Calculations on PtSi2 in P4/mmm with r²SCAN yield a heat of formation of -0.02 eV atom⁻¹.

Calculations on the Bi2Si2O7 (210) surface in Fd-3m with r²SCAN (remark: perhaps lowered by a distortion) yield a surface energy of 0.05 J m-2.

Calculations on La2InH in P4/nmm with LDA yield a magnetic moment per atom of 0.00 Bohr magnetons per atom.

With derived from AMSET without the carriers' screening of phonons (r2SCAN's bands fitted to HSE06's, with spin-orbit coupling), and from the phonons' Boltzmann equation (r2SCAN+rVV10), we obtain for Cu2CdP8 in P21/c (temperature: 300) a peak p-type ZT at room temperature with the calculated lattice thermal conductivity of 0.29.

Calculations on RbBa3Ca12Nb16O48 in Pmmm with r2SCAN, for the best-conducting or the mean polarisation yield a lowest plasmon energy (best-conducting or mean polarization) of 2.07 eV.

With r²SCAN, we obtain for TlCuHfS3 in Cmcm (temperature: 900, carriers: electrons, doping: 19) a longitudinal elastic modulus (AMSET input) of 87 GPa.

With GGA-PBEsol, we obtain for Ca2Re8BeB7 in P1 a magnetic moment per atom of 0.00 Bohr magnetons per atom.

Calculations on Rb3CuO2 in P41212 with r2SCAN+U yield a shear elastic modulus of 10 GPa and a tensile modulus of 28 GPa.

Calculations on Lu2SnC in R-3m with r²SCAN yield a magnetic moment per atom of 0.00 Bohr magnetons per atom.

With r²SCAN, we obtain for Ca2PtO4 in Pbam a shear elastic modulus of 63 GPa and a tensile modulus of 164 GPa.

With r²SCAN, we obtain for the MgAuGa (100) surface in P4/nmm a work function φ of 4.27 eV.

With r2SCAN+U, we obtain for Cu2MoO4 in R-3 a mass density of 4.66 g/cm3 and a formation energy with respect to competing phases of 37 meV/atom.

Calculations on InGa2S3 in Pnnm (temperature: 300) with Boltzmann equation in r2SCAN+rVV10 yield an average lattice thermal conductivity at room temperature from the Boltzmann transport equation with r2SCAN of 6.98 W m⁻¹ K⁻¹, a lattice thermal conductivity along the least conductive direction at room temperature (dispersion-corrected r2SCAN) of 2.65 W m⁻¹ K⁻¹, a ratio of the largest to the smallest principal lattice thermal conductivity at room temperature in r2SCAN with van der Waals interactions of 5.5, an average frequency-normalised phonon broadening at room temperature from r2SCAN including dispersion interactions of 0.8 % and a coherence fraction κC/(κP + κC) at room temperature from r2SCAN BTE calculations of 2.00 %.

Calculations on the CaYbSi (110) surface in F-43m with r2SCAN+rVV10 yield a surface energy of 0.96 J m-2.

Calculations on CoAuO2 in P63/mmc with AMSET (on r2SCAN+U's bands) yield an electron mobility (μe) in the PD of 352.5 cm² V⁻¹ s⁻¹ and a hole mobility in the photodiode of 353.2 cm² V⁻¹ s⁻¹.

With r2SCAN+U, at 300 K with vibrations, we obtain for Er2Mo2O7 in P21 a finite-temperature volume V at room temperature (r²SCAN+U, vibrations included) of 12.37 Å³/atom.